Relaxed structures from a DFT study of Cu(hfac)(vtms) adsorbed on Al-terminated θ-CuAl2(001) precovered with 13.7 H per nm²

They can include metastable forms and reference structures, such as a clean host or a free molecule. Learned potentials proposed many of the starting structures, and made any amorphous part.

A slab (Al80Cu30H25), relaxed in rev-vdW-DF2 with the first 60 atoms held:
135
Lattice="13.5152 0 0 0 13.5152 0 0 0 22.5" pbc="T T F"
Al 2.275 0.068 6
Al 5.474 0.428 6
Al 13.447 2.275 6
Al 3.131 2.635 6
Al 7.681 2.771 6
Al 10.88 3.131 6
Al 5.338 4.978 6
Al 8.537 5.338 6
Al 13.087 5.474 6
Al 2.771 5.834 6
Al 10.744 7.681 6
Al 0.428 8.041 6
Al 4.978 8.177 6
Al 8.177 8.537 6
Al 2.635 10.384 6
Al 5.834 10.744 6
Al 10.384 10.88 6
Al 0.068 11.24 6
Al 8.041 13.087 6
Al 11.24 13.447 6
Cu 0 0 7.218
Cu 9.461 1.352 7.218
Cu 5.406 2.703 7.218
Cu 1.352 4.055 7.218
Cu 10.812 5.406 7.218
Cu 6.758 6.758 7.218
Cu 2.703 8.109 7.218
Cu 12.164 9.461 7.218
Cu 8.109 10.812 7.218
Cu 4.055 12.164 7.218
Al 3.987 0.924 8.435
Al 7.186 1.284 8.435
Al 11.736 1.419 8.435
Al 1.419 1.779 8.435
Al 9.393 3.627 8.435
Al 12.591 3.987 8.435
Al 3.627 4.122 8.435
Al 6.826 4.482 8.435
Al 1.284 6.33 8.435
Al 4.482 6.69 8.435
Al 9.033 6.826 8.435
Al 12.232 7.186 8.435
Al 6.69 9.033 8.435
Al 9.889 9.393 8.435
Al 0.924 9.529 8.435
Al 4.122 9.889 8.435
Al 12.096 11.736 8.435
Al 1.779 12.096 8.435
Al 6.33 12.232 8.435
Al 9.529 12.591 8.435
Cu 0 0 9.653
Cu 9.461 1.352 9.653
Cu 5.406 2.703 9.653
Cu 1.352 4.055 9.653
Cu 10.812 5.406 9.653
Cu 6.758 6.758 9.653
Cu 2.703 8.109 9.653
Cu 12.164 9.461 9.653
Cu 8.109 10.812 9.653
Cu 4.055 12.164 9.653
Al 2.309 0.157 10.722
Al 7.659 2.861 10.667
Al 13.14 5.553 10.706
Al 4.981 8.262 10.71
Al 8.31 8.46 10.71
Al 10.992 3.063 10.757
Al 0.419 8.057 10.848
Al 10.407 10.939 10.779
Al 8.039 13.062 10.793
Al 11.238 13.432 10.832
Al 5.402 0.417 10.879
Al 0.04 2.237 10.901
Al 3.124 2.673 10.895
Al 5.3 4.938 10.862
Al 8.521 5.377 10.855
Al 2.724 5.825 10.867
Al 10.924 7.602 10.942
Al 2.654 10.388 10.884
Al 5.83 10.788 10.891
Al 0.059 11.259 10.876
Cu 13.487 0.025 12.137
Cu 9.466 1.269 12.074
Cu 5.338 2.684 12.145
Cu 10.698 5.352 12.114
Cu 6.743 6.643 12.124
Cu 2.663 8.106 12.125
Cu 12.177 9.518 12.126
Cu 8.076 10.731 12.103
Cu 1.344 4.073 12.154
Cu 4.118 12.137 12.172
Al 7.163 1.2 12.814
Al 9.137 3.546 12.778
Al 6.574 8.923 12.847
Al 9.853 9.21 12.83
Al 12.582 3.999 12.912
Al 4.423 6.623 12.871
Al 1.818 12.187 12.931
Al 0.961 9.5 13.147
Al 11.703 1.331 13.173
H 8.196 11.882 13.218
Al 3.499 3.835 13.43
Al 1.42 6.266 13.411
Al 8.844 6.559 13.431
Al 12.259 11.713 13.405
Al 4.244 0.812 13.479
Al 1.151 1.896 13.499
Al 6.476 4.482 13.482
H 11.506 5.308 13.498
Al 3.876 9.919 13.458
Al 6.286 11.96 13.501
H 13.254 6.69 13.587
H 2.574 1.03 13.721
H 10.563 11.963 13.651
H 6.79 0.07 13.988
H 11.996 2.834 14.016
H 8.072 3.854 14.014
H 3.993 5.441 13.992
H 9.361 8.162 14.029
H 5.417 9.229 14.014
H 1.342 10.961 14.018
Al 9.652 13.328 14.031
Al 12.452 8.089 14.097
H 11.183 0.594 14.622
H 0.453 8.779 14.644
H 3.224 3.173 14.868
H 8.8 5.989 14.926
H 12.695 11.463 14.93
H 4.716 0.613 14.994
H 0.555 1.996 14.982
H 6.01 4.632 15.005
H 1.835 6.14 14.953
H 3.343 10.062 14.964
H 6.154 11.36 14.973
H 11.56 7.822 15.382
H 8.868 13.229 15.409

A slab (Al80Cu30H25), relaxed in rev-vdW-DF2 with the first 60 atoms held:
135
Lattice="13.5152 0 0 0 13.5152 0 0 0 22.5" pbc="T T F"
Al 2.275 0.068 6
Al 5.474 0.428 6
Al 13.447 2.275 6
Al 3.131 2.635 6
Al 7.681 2.771 6
Al 10.88 3.131 6
Al 5.338 4.978 6
Al 8.537 5.338 6
Al 13.087 5.474 6
Al 2.771 5.834 6
Al 10.744 7.681 6
Al 0.428 8.041 6
Al 4.978 8.177 6
Al 8.177 8.537 6
Al 2.635 10.384 6
Al 5.834 10.744 6
Al 10.384 10.88 6
Al 0.068 11.24 6
Al 8.041 13.087 6
Al 11.24 13.447 6
Cu 0 0 7.218
Cu 9.461 1.352 7.218
Cu 5.406 2.703 7.218
Cu 1.352 4.055 7.218
Cu 10.812 5.406 7.218
Cu 6.758 6.758 7.218
Cu 2.703 8.109 7.218
Cu 12.164 9.461 7.218
Cu 8.109 10.812 7.218
Cu 4.055 12.164 7.218
Al 3.987 0.924 8.435
Al 7.186 1.284 8.435
Al 11.736 1.419 8.435
Al 1.419 1.779 8.435
Al 9.393 3.627 8.435
Al 12.591 3.987 8.435
Al 3.627 4.122 8.435
Al 6.826 4.482 8.435
Al 1.284 6.33 8.435
Al 4.482 6.69 8.435
Al 9.033 6.826 8.435
Al 12.232 7.186 8.435
Al 6.69 9.033 8.435
Al 9.889 9.393 8.435
Al 0.924 9.529 8.435
Al 4.122 9.889 8.435
Al 12.096 11.736 8.435
Al 1.779 12.096 8.435
Al 6.33 12.232 8.435
Al 9.529 12.591 8.435
Cu 0 0 9.653
Cu 9.461 1.352 9.653
Cu 5.406 2.703 9.653
Cu 1.352 4.055 9.653
Cu 10.812 5.406 9.653
Cu 6.758 6.758 9.653
Cu 2.703 8.109 9.653
Cu 12.164 9.461 9.653
Cu 8.109 10.812 9.653
Cu 4.055 12.164 9.653
Al 2.311 0.166 10.713
Al 7.667 2.87 10.664
Al 13.125 5.566 10.661
Al 8.292 8.468 10.695
Al 10.976 3.07 10.76
Al 2.857 5.801 10.795
Al 0.419 8.09 10.819
Al 10.407 10.942 10.786
Al 8.044 13.064 10.793
Al 11.239 13.435 10.837
Al 5.417 0.413 10.867
Al 0.028 2.234 10.886
Al 3.136 2.691 10.889
Al 5.347 4.935 10.907
Al 8.505 5.399 10.877
Al 10.875 7.619 10.919
Al 4.935 8.111 10.876
Al 2.654 10.386 10.873
Al 5.803 10.709 10.853
Al 0.053 11.261 10.881
Cu 13.484 0.026 12.132
Cu 9.473 1.285 12.078
Cu 5.337 2.674 12.141
Cu 1.347 4.038 12.135
Cu 10.686 5.372 12.125
Cu 2.702 8.099 12.139
Cu 12.178 9.5 12.138
Cu 8.08 10.747 12.09
Cu 6.688 6.657 12.163
Cu 4.129 12.135 12.151
Al 7.169 1.209 12.809
Al 9.123 3.564 12.791
Al 1.097 6.363 12.845
Al 9.841 9.207 12.828
Al 12.569 3.989 12.88
Al 6.637 8.954 12.862
Al 1.831 12.212 12.927
Al 0.986 9.524 13.139
Al 11.71 1.328 13.182
H 8.185 11.916 13.183
Al 3.488 3.794 13.429
Al 12.255 11.714 13.396
Al 4.247 0.797 13.47
Al 1.157 1.884 13.495
Al 6.436 4.492 13.473
H 11.563 5.351 13.474
Al 8.811 6.554 13.452
Al 4.49 6.92 13.466
Al 3.894 9.956 13.457
Al 6.284 11.974 13.492
H 10.559 11.971 13.649
H 2.567 0.987 13.722
H 3.815 5.394 13.791
H 6.79 0.086 13.982
H 12.003 2.84 14.01
H 8.022 3.861 14.012
H 13.418 6.685 14.017
H 9.364 8.154 14.031
H 5.476 9.38 13.981
H 1.34 10.996 14.009
Al 9.654 13.34 14.034
Al 12.481 8.166 14.162
H 11.186 0.597 14.633
H 0.479 8.878 14.675
H 3.186 3.121 14.858
H 3.343 10.138 14.95
H 12.69 11.453 14.921
H 4.715 0.602 14.986
H 0.555 1.989 14.974
H 5.894 4.656 14.972
H 8.785 5.991 14.951
H 4.623 7.432 14.977
H 6.182 11.42 14.985
H 11.57 7.917 15.437
H 8.867 13.229 15.409

A slab (Al80Cu30H25), relaxed in rev-vdW-DF2 with the first 60 atoms held:
135
Lattice="13.5152 0 0 0 13.5152 0 0 0 22.5" pbc="T T F"
Al 2.275 0.068 6
Al 5.474 0.428 6
Al 13.447 2.275 6
Al 3.131 2.635 6
Al 7.681 2.771 6
Al 10.88 3.131 6
Al 5.338 4.978 6
Al 8.537 5.338 6
Al 13.087 5.474 6
Al 2.771 5.834 6
Al 10.744 7.681 6
Al 0.428 8.041 6
Al 4.978 8.177 6
Al 8.177 8.537 6
Al 2.635 10.384 6
Al 5.834 10.744 6
Al 10.384 10.88 6
Al 0.068 11.24 6
Al 8.041 13.087 6
Al 11.24 13.447 6
Cu 0 0 7.218
Cu 9.461 1.352 7.218
Cu 5.406 2.703 7.218
Cu 1.352 4.055 7.218
Cu 10.812 5.406 7.218
Cu 6.758 6.758 7.218
Cu 2.703 8.109 7.218
Cu 12.164 9.461 7.218
Cu 8.109 10.812 7.218
Cu 4.055 12.164 7.218
Al 3.987 0.924 8.435
Al 7.186 1.284 8.435
Al 11.736 1.419 8.435
Al 1.419 1.779 8.435
Al 9.393 3.627 8.435
Al 12.591 3.987 8.435
Al 3.627 4.122 8.435
Al 6.826 4.482 8.435
Al 1.284 6.33 8.435
Al 4.482 6.69 8.435
Al 9.033 6.826 8.435
Al 12.232 7.186 8.435
Al 6.69 9.033 8.435
Al 9.889 9.393 8.435
Al 0.924 9.529 8.435
Al 4.122 9.889 8.435
Al 12.096 11.736 8.435
Al 1.779 12.096 8.435
Al 6.33 12.232 8.435
Al 9.529 12.591 8.435
Cu 0 0 9.653
Cu 9.461 1.352 9.653
Cu 5.406 2.703 9.653
Cu 1.352 4.055 9.653
Cu 10.812 5.406 9.653
Cu 6.758 6.758 9.653
Cu 2.703 8.109 9.653
Cu 12.164 9.461 9.653
Cu 8.109 10.812 9.653
Cu 4.055 12.164 9.653
Al 2.319 0.165 10.718
Al 7.66 2.851 10.681
Al 13.14 5.563 10.701
Al 11.001 3.072 10.757
Al 0.425 8.063 10.847
Al 5.012 8.257 10.753
Al 10.394 10.943 10.768
Al 11.245 13.44 10.832
Al 5.447 0.412 10.859
Al 0.055 2.243 10.911
Al 3.138 2.687 10.903
Al 5.327 4.954 10.883
Al 8.516 5.402 10.869
Al 2.746 5.832 10.873
Al 10.835 7.639 10.896
Al 8.146 8.498 10.858
Al 2.688 10.38 10.889
Al 5.845 10.771 10.874
Al 0.071 11.258 10.869
Al 8.116 12.984 10.926
Cu 13.489 0.034 12.137
Cu 9.476 1.286 12.084
Cu 10.714 5.368 12.097
Cu 2.687 8.119 12.121
Cu 12.19 9.519 12.117
Cu 8.061 10.713 12.116
Cu 4.11 12.155 12.145
Cu 5.361 2.688 12.152
Cu 1.359 4.085 12.157
Cu 6.762 6.735 12.158
Al 7.17 1.173 12.842
Al 9.146 3.564 12.781
Al 12.598 4.024 12.915
Al 4.457 6.674 12.907
Al 9.896 9.292 12.867
Al 1.818 12.205 12.928
Al 0.985 9.507 13.138
Al 11.718 1.354 13.167
Al 3.521 3.844 13.432
Al 1.451 6.275 13.421
Al 8.89 6.562 13.448
Al 12.278 11.717 13.398
Al 6.299 11.921 13.412
Al 4.267 0.804 13.486
Al 1.165 1.911 13.507
Al 6.489 4.527 13.483
H 11.511 5.342 13.485
Al 6.982 8.922 13.51
Al 3.885 10.011 13.496
H 13.284 6.708 13.578
H 10.566 11.958 13.593
H 2.587 1.04 13.695
H 5.32 9.164 13.692
H 6.783 0.011 13.992
H 12.003 2.853 14.017
H 8.068 3.859 14.008
H 4.001 5.456 13.985
H 9.535 8.113 13.992
H 1.341 10.974 14.009
Al 9.696 13.333 14.016
Al 12.476 8.103 14.101
H 11.193 0.591 14.626
H 0.479 8.797 14.636
H 3.224 3.182 14.866
H 8.873 5.946 14.923
H 6.027 11.29 14.867
H 12.681 11.471 14.932
H 4.696 0.624 15.014
H 0.566 2.007 14.988
H 6.019 4.659 15.007
H 1.857 6.154 14.965
H 7.432 8.649 15.021
H 3.321 10.086 14.992
H 8.841 13.095 15.332
H 11.618 7.828 15.406

A slab (Al80C10Cu31F6H38O2Si), relaxed in rev-vdW-DF2 with the first 60 atoms held:
168
Lattice="13.5152 0 0 0 13.5152 0 0 0 27.5" pbc="T T F"
Al 2.275 0.068 6
Al 5.474 0.428 6
Al 13.447 2.275 6
Al 3.131 2.635 6
Al 7.681 2.771 6
Al 10.88 3.131 6
Al 5.338 4.978 6
Al 8.537 5.338 6
Al 13.087 5.474 6
Al 2.771 5.834 6
Al 10.744 7.681 6
Al 0.428 8.041 6
Al 4.978 8.177 6
Al 8.177 8.537 6
Al 2.635 10.384 6
Al 5.834 10.744 6
Al 10.384 10.88 6
Al 0.068 11.24 6
Al 8.041 13.087 6
Al 11.24 13.447 6
Cu 0 0 7.218
Cu 9.461 1.352 7.218
Cu 5.406 2.703 7.218
Cu 1.352 4.055 7.218
Cu 10.812 5.406 7.218
Cu 6.758 6.758 7.218
Cu 2.703 8.109 7.218
Cu 12.164 9.461 7.218
Cu 8.109 10.812 7.218
Cu 4.055 12.164 7.218
Al 3.987 0.924 8.435
Al 7.186 1.284 8.435
Al 11.736 1.419 8.435
Al 1.419 1.779 8.435
Al 9.393 3.627 8.435
Al 12.591 3.987 8.435
Al 3.627 4.122 8.435
Al 6.826 4.482 8.435
Al 1.284 6.33 8.435
Al 4.482 6.69 8.435
Al 9.033 6.826 8.435
Al 12.232 7.186 8.435
Al 6.69 9.033 8.435
Al 9.889 9.393 8.435
Al 0.924 9.529 8.435
Al 4.122 9.889 8.435
Al 12.096 11.736 8.435
Al 1.779 12.096 8.435
Al 6.33 12.232 8.435
Al 9.529 12.591 8.435
Cu 0 0 9.653
Cu 9.461 1.352 9.653
Cu 5.406 2.703 9.653
Cu 1.352 4.055 9.653
Cu 10.812 5.406 9.653
Cu 6.758 6.758 9.653
Cu 2.703 8.109 9.653
Cu 12.164 9.461 9.653
Cu 8.109 10.812 9.653
Cu 4.055 12.164 9.653
Al 2.254 0.001 10.738
Al 11.182 13.437 10.748
Al 5.468 0.388 10.828
Al 7.695 2.834 10.774
Al 8.513 5.339 10.823
Al 13.08 5.487 10.825
Al 0.433 7.996 10.781
Al 4.98 8.187 10.826
Al 8.26 8.507 10.784
Al 2.713 10.348 10.829
Al 10.348 10.832 10.836
Al 0.157 11.195 10.768
Al 8.043 13.06 10.794
Al 13.439 2.324 10.867
Al 3.206 2.913 10.909
Al 10.872 3.128 10.888
Al 5.384 4.996 10.888
Al 2.78 5.843 10.907
Al 5.833 10.757 10.866
Al 10.846 7.653 10.995
H 2.696 1.404 11.504
Cu 13.514 0.11 12.097
Cu 9.444 1.373 12.102
Cu 10.77 5.374 12.117
Cu 6.728 6.781 12.112
Cu 2.67 8.078 12.12
Cu 12.116 9.523 12.15
Cu 4.041 12.15 12.099
Cu 5.387 2.606 12.15
Cu 1.357 4.087 12.177
Cu 8.066 10.809 12.178
Al 11.953 11.909 12.777
Al 7.176 1.068 12.855
Al 1.704 12.142 12.992
Al 11.704 1.372 13.123
Al 0.982 9.57 13.087
H 8.793 11.897 13.112
H 5.531 3.853 13.152
Al 12.661 4.117 13.162
Al 9.004 6.7 13.151
Al 6.915 8.962 13.169
H 5.32 9.364 13.33
Al 4.199 0.76 13.353
Al 9.504 3.559 13.363
Al 1.502 6.27 13.416
Al 4.543 7.019 13.388
Al 9.919 9.645 13.412
Al 3.74 9.972 13.356
Al 1.111 1.907 13.49
Al 3.562 3.837 13.489
Al 6.034 11.816 13.501
H 7.83 3.8 13.616
H 13.463 7.046 13.611
H 12.822 9.188 13.57
H 2.608 1.147 13.73
H 3.99 5.445 13.717
H 6.895 13.274 13.923
H 12.117 2.774 14.01
Al 6.918 5.171 13.966
Al 11.908 6.514 13.964
H 9.136 8.162 13.962
H 10.915 12.081 14.075
Al 9.684 13.362 14.059
H 11.173 0.733 14.613
H 12.625 5.04 14.634
H 8.469 5.911 14.573
H 9.996 3.397 14.885
H 4.68 7.561 14.889
H 10.13 10.096 14.938
O 4.817 0.591 14.999
H 0.614 1.965 15.017
H 3.382 3.24 14.956
H 1.932 6.173 14.96
O 4.025 10.315 15.109
Cu 2.015 10.939 15.118
H 11.245 7.272 15.195
F 6.821 9.13 15.217
H 6.121 5.053 15.337
C 5.242 11.105 15.363
H 8.926 13.267 15.454
H 13.105 11.328 15.943
H 0.519 8.242 15.963
H 0.516 12.932 16.01
C 6.258 10.215 16.07
C 4.655 13.458 16.139
C 0.503 11.859 16.238
F 7.347 10.897 16.429
C 4.885 12.152 16.378
H 12.603 9.064 16.645
C 0.029 8.554 16.9
F 2.86 1.24 16.967
F 5.806 9.525 17.116
C 1.416 11.286 17.106
C 4.135 0.848 17.249
H 3.295 8.511 17.165
F 4.885 1.962 17.372
H 13.279 7.63 17.439
H 4.709 11.797 17.397
H 2.183 11.958 17.514
Si 1.186 9.598 17.944
C 2.837 8.74 18.139
F 4.101 0.237 18.46
H 2.706 7.791 18.68
H 3.55 9.354 18.712
H 12.959 10.458 19.513
C 0.423 9.969 19.622
H 0.279 9.037 20.19
H 1.068 10.631 20.218

A slab (Al80C10Cu31F6H38O2Si), relaxed in rev-vdW-DF2 with the first 60 atoms held:
168
Lattice="13.5152 0 0 0 13.5152 0 0 0 27.5" pbc="T T F"
Al 2.275 0.068 6
Al 5.474 0.428 6
Al 13.447 2.275 6
Al 3.131 2.635 6
Al 7.681 2.771 6
Al 10.88 3.131 6
Al 5.338 4.978 6
Al 8.537 5.338 6
Al 13.087 5.474 6
Al 2.771 5.834 6
Al 10.744 7.681 6
Al 0.428 8.041 6
Al 4.978 8.177 6
Al 8.177 8.537 6
Al 2.635 10.384 6
Al 5.834 10.744 6
Al 10.384 10.88 6
Al 0.068 11.24 6
Al 8.041 13.087 6
Al 11.24 13.447 6
Cu 0 0 7.218
Cu 9.461 1.352 7.218
Cu 5.406 2.703 7.218
Cu 1.352 4.055 7.218
Cu 10.812 5.406 7.218
Cu 6.758 6.758 7.218
Cu 2.703 8.109 7.218
Cu 12.164 9.461 7.218
Cu 8.109 10.812 7.218
Cu 4.055 12.164 7.218
Al 3.987 0.924 8.435
Al 7.186 1.284 8.435
Al 11.736 1.419 8.435
Al 1.419 1.779 8.435
Al 9.393 3.627 8.435
Al 12.591 3.987 8.435
Al 3.627 4.122 8.435
Al 6.826 4.482 8.435
Al 1.284 6.33 8.435
Al 4.482 6.69 8.435
Al 9.033 6.826 8.435
Al 12.232 7.186 8.435
Al 6.69 9.033 8.435
Al 9.889 9.393 8.435
Al 0.924 9.529 8.435
Al 4.122 9.889 8.435
Al 12.096 11.736 8.435
Al 1.779 12.096 8.435
Al 6.33 12.232 8.435
Al 9.529 12.591 8.435
Cu 0 0 9.653
Cu 9.461 1.352 9.653
Cu 5.406 2.703 9.653
Cu 1.352 4.055 9.653
Cu 10.812 5.406 9.653
Cu 6.758 6.758 9.653
Cu 2.703 8.109 9.653
Cu 12.164 9.461 9.653
Cu 8.109 10.812 9.653
Cu 4.055 12.164 9.653
Al 5.621 0.367 10.727
Al 13.319 2.319 10.719
Al 4.987 8.179 10.746
Al 3.127 2.592 10.804
Al 7.697 2.833 10.821
Al 13.11 5.436 10.826
Al 2.793 5.809 10.842
Al 2.589 10.384 10.805
Al 5.859 10.738 10.848
Al 0.093 11.221 10.848
Al 11.17 13.353 10.813
Al 10.811 3.162 10.882
Al 5.44 4.93 10.937
Al 8.548 5.379 10.884
Al 10.771 7.675 10.894
Al 0.441 8.022 10.853
Al 8.215 8.54 10.879
Al 10.347 10.727 10.896
Al 8.167 13.048 10.871
Al 2.201 13.418 10.89
Cu 9.459 1.376 12.113
Cu 5.396 2.651 12.116
Cu 1.394 4.024 12.085
Cu 10.768 5.395 12.136
Cu 6.829 6.819 12.095
Cu 2.679 8.074 12.113
Cu 12.23 9.46 12.101
Cu 8.069 10.764 12.084
Cu 4.172 12.065 12.132
Cu 13.425 13.484 12.094
Al 3.938 0.9 12.86
Al 1.362 1.733 12.898
Al 4.262 9.707 12.881
Al 7.207 1.209 13.023
Al 11.795 1.494 13.041
Al 4.43 6.559 13.03
Al 11.94 11.686 13.05
Al 12.412 7.099 13.102
Al 3.611 4.052 13.284
Al 1.408 6.319 13.335
H 8.279 11.776 13.294
Al 9.513 3.563 13.368
Al 8.998 6.588 13.405
Al 0.904 9.309 13.362
H 7.947 4.256 13.507
H 11.65 5.196 13.52
H 6.196 6.687 13.536
H 9.415 8.287 13.538
Al 7.119 8.922 13.465
Al 6.387 11.856 13.475
H 3.91 12.759 13.559
Al 13.159 4.214 13.716
H 1.548 10.925 13.676
H 2.658 1.306 13.936
H 5.411 9.137 13.941
H 10.54 12.096 13.907
H 6.577 13.485 13.967
H 12.258 2.802 14.054
Al 6.526 3.552 14.092
Al 10.83 9.053 14.06
Al 0.803 12.386 14.082
Al 9.807 0.1 14.169
H 7.345 2.092 14.538
H 11.533 7.549 14.533
H 11.366 0.751 14.59
H 12.838 11.627 14.572
H 9.982 3.29 14.879
H 8.863 6.132 14.934
H 0.59 8.858 14.879
H 6.134 11.268 14.94
O 3.524 3.579 15.016
H 7.532 8.728 14.998
O 1.566 5.752 15.073
Cu 3.537 6.066 15.288
H 3.083 9.404 15.342
H 10.578 9.915 15.372
H 1.447 13.015 15.392
H 6.193 4.233 15.473
C 0.671 4.692 15.482
H 8.922 13.488 15.484
C 2.605 3.052 15.831
C 1.331 3.47 16.012
H 5.561 7.588 16.009
F 3.987 1.105 16.051
H 4.621 9.916 16.12
F 12.689 6.39 16.276
C 3.543 9.76 16.282
H 5.72 5.823 16.523
C 5.082 6.709 16.455
H 3.097 10.739 16.519
C 13.28 5.216 16.594
C 3.208 1.995 16.739
H 0.735 2.895 16.723
F 12.289 4.32 16.858
H 0.775 8.207 17.114
C 3.91 6.836 17.194
F 2.289 1.284 17.421
F 4.033 2.584 17.648
Si 3.188 8.528 17.66
F 0.43 5.422 17.767
H 3.617 5.97 17.808
C 1.354 8.47 18.01
H 1.019 9.464 18.346
H 1.108 7.747 18.801
H 5.21 9.106 19.007
C 4.13 9.043 19.205
H 3.787 10.031 19.55
H 3.977 8.328 20.027

A slab (Al80C10Cu31F6H38O2Si), relaxed in rev-vdW-DF2 with the first 60 atoms held:
168
Lattice="13.5152 0 0 0 13.5152 0 0 0 27.5" pbc="T T F"
Al 2.275 0.068 6
Al 5.474 0.428 6
Al 13.447 2.275 6
Al 3.131 2.635 6
Al 7.681 2.771 6
Al 10.88 3.131 6
Al 5.338 4.978 6
Al 8.537 5.338 6
Al 13.087 5.474 6
Al 2.771 5.834 6
Al 10.744 7.681 6
Al 0.428 8.041 6
Al 4.978 8.177 6
Al 8.177 8.537 6
Al 2.635 10.384 6
Al 5.834 10.744 6
Al 10.384 10.88 6
Al 0.068 11.24 6
Al 8.041 13.087 6
Al 11.24 13.447 6
Cu 0 0 7.218
Cu 9.461 1.352 7.218
Cu 5.406 2.703 7.218
Cu 1.352 4.055 7.218
Cu 10.812 5.406 7.218
Cu 6.758 6.758 7.218
Cu 2.703 8.109 7.218
Cu 12.164 9.461 7.218
Cu 8.109 10.812 7.218
Cu 4.055 12.164 7.218
Al 3.987 0.924 8.435
Al 7.186 1.284 8.435
Al 11.736 1.419 8.435
Al 1.419 1.779 8.435
Al 9.393 3.627 8.435
Al 12.591 3.987 8.435
Al 3.627 4.122 8.435
Al 6.826 4.482 8.435
Al 1.284 6.33 8.435
Al 4.482 6.69 8.435
Al 9.033 6.826 8.435
Al 12.232 7.186 8.435
Al 6.69 9.033 8.435
Al 9.889 9.393 8.435
Al 0.924 9.529 8.435
Al 4.122 9.889 8.435
Al 12.096 11.736 8.435
Al 1.779 12.096 8.435
Al 6.33 12.232 8.435
Al 9.529 12.591 8.435
Cu 0 0 9.653
Cu 9.461 1.352 9.653
Cu 5.406 2.703 9.653
Cu 1.352 4.055 9.653
Cu 10.812 5.406 9.653
Cu 6.758 6.758 9.653
Cu 2.703 8.109 9.653
Cu 12.164 9.461 9.653
Cu 8.109 10.812 9.653
Cu 4.055 12.164 9.653
Al 5.66 0.36 10.707
Al 13.343 2.318 10.725
Al 2.551 10.411 10.749
Al 10.431 10.94 10.746
Al 3.115 2.62 10.793
Al 7.704 2.839 10.804
Al 13.074 5.432 10.849
Al 2.819 5.794 10.807
Al 0.391 7.962 10.785
Al 4.99 8.199 10.761
Al 8.23 8.491 10.829
Al 11.226 13.45 10.842
Al 2.236 0.008 10.872
Al 10.817 3.122 10.873
Al 5.446 4.937 10.912
Al 8.549 5.353 10.904
Al 10.875 7.598 10.907
Al 5.861 10.753 10.88
Al 0.049 11.27 10.878
Al 8.209 13.014 10.921
Cu 9.467 1.355 12.111
Cu 5.406 2.696 12.1
Cu 1.341 4.075 12.087
Cu 10.763 5.301 12.143
Cu 6.797 6.842 12.098
Cu 2.66 8.03 12.084
Cu 12.21 9.522 12.077
Cu 8.127 10.705 12.119
Cu 13.476 13.498 12.134
Cu 4.048 12.084 12.179
Al 3.966 0.974 12.83
Al 9.945 9.223 12.842
Al 4.199 9.72 12.866
Al 7.205 1.235 13.008
Al 1.338 1.819 12.958
Al 4.407 6.541 13.026
Al 1.027 9.513 13.008
H 8.283 12.037 13.011
Al 11.794 1.411 13.117
Al 3.574 4.054 13.277
Al 1.341 6.33 13.273
Al 9.461 3.498 13.371
Al 8.915 6.513 13.415
Al 12.223 11.69 13.353
Al 6.362 11.895 13.437
Al 1.754 12.336 13.43
H 7.911 4.223 13.477
H 6.183 6.44 13.497
Al 7.02 8.951 13.469
H 4.46 12.878 13.535
Al 12.947 4.229 13.586
H 11.486 5.228 13.578
H 13.146 6.811 13.593
H 10.564 12.01 13.7
H 2.696 1.342 13.908
H 9.557 8.062 13.97
H 5.33 9.171 13.961
H 1.497 10.753 13.994
H 6.647 13.494 13.963
H 12.212 2.765 14.065
Al 6.497 3.557 14.101
Al 9.765 13.453 14.079
Al 12.49 8.292 14.152
H 7.32 2.098 14.54
H 11.289 0.651 14.607
H 0.555 8.808 14.573
H 12.774 11.424 14.847
H 9.936 3.279 14.886
H 8.786 5.961 14.912
H 6.221 11.243 14.893
H 2.05 12.865 14.911
O 3.435 3.618 15.03
O 1.417 5.749 15.005
H 7.44 8.646 14.986
Cu 3.41 6.036 15.241
C 0.512 4.668 15.346
H 3.052 9.356 15.299
H 11.538 8.427 15.411
H 8.879 13.288 15.388
H 6.149 4.231 15.482
C 2.465 3.041 15.741
C 1.165 3.417 15.826
H 5.421 7.544 16.026
F 3.954 1.19 16.068
F 12.482 6.284 16.224
H 4.533 9.87 16.17
C 3.448 9.716 16.267
H 0.536 2.793 16.465
C 13.135 5.127 16.497
H 5.559 5.775 16.531
C 4.927 6.665 16.455
H 2.987 10.696 16.47
C 3.011 1.966 16.672
F 12.186 4.191 16.768
H 0.631 8.132 16.918
F 2.058 1.15 17.165
C 3.738 6.791 17.165
Si 3.003 8.48 17.614
F 3.632 2.559 17.73
F 0.309 5.339 17.654
H 3.426 5.921 17.765
C 1.149 8.43 17.84
H 0.786 9.433 18.117
H 0.848 7.731 18.633
H 4.93 9.036 19.102
C 3.839 8.974 19.225
H 3.476 9.959 19.557
H 3.628 8.249 20.025
